Simulation summary

According to DFT-PBEsol, a neutral Ti monovacancy in tetragonal TiNbSn4 (I4/mcm, No. 140) (24-atom supercell, referenced to the pure elements) has a formation enthalpy of 1.83 eV.